| compound | symmetry | theory | hole mass (harmonic mean over directions) [m_e] |
|---|---|---|---|
| BiSeS | C2/m | DFT-r2SCAN | 0.491 |
| montroydite (HgO) | Pnma | PBEsol+D3(BJ) | 1.240 |